First-principles data

[HSE06+BSE] ZnHfO3 in R3c, lattice fixed to that of ZnGeO3: refractive index at 589 nm with excitons = 2.091
[HSE06+BSE] c-boron nitride, under biaxial strain of -0.5% in the (111) plane: refractive index at 589 nm with excitons = 2.245; vs measured: unstrained BN (cubic, F-43m): refractive index 2.12
[HSE06+BSE] GaAl3N4 in C2/m, under biaxial strain of -2% in the (001) plane: refractive index at 589 nm with excitons = 2.398
[HSE06+BSE] Mg2SeTe in I-42d, under biaxial strain of +1.2% in the (001) plane: refractive index at 589 nm with excitons = 2.579
[G0W0+BSE] MgSe (magnesium selenide) in P42/mnm: refractive index at 589 nm with excitons = 2.166; vs measured: MgSe (phase not stated): refractive index 2.44 (at 589 nm)
[HSE06+BSE] 4H-zinc(II) sulfide in P63mc, ε_[11-20] = +2.4%, uniaxial: refractive index at 589 nm with excitons = 2.568; vs measured: unstrained ZnS (phase not stated): refractive index 2.37 (bulk value)
[HSE06+BSE] Ca2SrCl6 in P-62m, lattice fixed to that of Ca2SrBr6: refractive index at 589 nm with excitons = 1.920
[G0W0+BSE] Cd2InAl3O8 in R-3m, lattice fixed to that of Zn2InAl3O8: refractive index at 589 nm with excitons = 1.873
[HSE06+BSE] AlN (aluminum nitride) in P42/mnm, ε_[110] = -3%, uniaxial: refractive index at 589 nm with excitons = 2.171; vs measured: unstrained AlN (phase not stated): refractive index 2.2 (single crystal, approximate, nearly constant over 400-600 nm)
[G0W0+BSE] post-perovskite magnesium metagermanate: refractive index at 589 nm with excitons = 1.920; vs measured: MgGeO3 (phase not stated): refractive index 1.741 (at 589 nm, least principal value)
[HSE06+BSE] Sr2ScO3Cl in P4/nmm, +1.5% uniaxial strain along [110]: refractive index at 589 nm with excitons = 2.021
[HSE06+BSE] ScGa3Al2N6 in P-4m2: refractive index at 589 nm with excitons = 2.396
[HSE06+BSE] Y2HfO5 in Cmcm, lattice fixed to that of La2HfO5: refractive index at 589 nm with excitons = 1.970
[HSE06+BSE] GaAlN2 in R3m, ε_[11-20] = +0.5%, uniaxial: refractive index at 589 nm with excitons = 2.383
[HSE06+BSE] ScGaAl2N4 in Cmmm: refractive index at 589 nm with excitons = 2.557
[HSE06+BSE] SrPbSn2O6 in Imm2: refractive index at 589 nm with excitons = 2.340
[HSE06+BSE] BeZnTe2 in P3m1, under biaxial strain of -0.75% in the (0001) plane: refractive index at 589 nm with excitons = 3.116
[HSE06+BSE] Na2TlInBr4 in P2/m, ε_[100] = -1.5%, uniaxial: refractive index at 589 nm with excitons = 2.312
[G0W0+BSE] chalcopyrite beryllium silicon nitride in I-42d: refractive index at 589 nm with excitons = 2.084
[HSE06+BSE] CaMg2N2 (calcium magnesium nitride) in P-3m1, ε_[0001] = -0.75%, uniaxial: refractive index at 589 nm with excitons = 2.539
[HSE06+BSE] cubic rubidium magnesium chloride: refractive index at 589 nm with excitons = 1.825
[HSE06+BSE] AcScTeO6 in P312: refractive index at 589 nm with excitons = 2.013
[HSE06+BSE] YLu2ScO6 in P1: refractive index at 589 nm with excitons = 2.006
[HSE06+BSE] PbHfO3 in R3m, -2.25% biaxial strain in the (0001) plane: refractive index at 589 nm with excitons = 2.577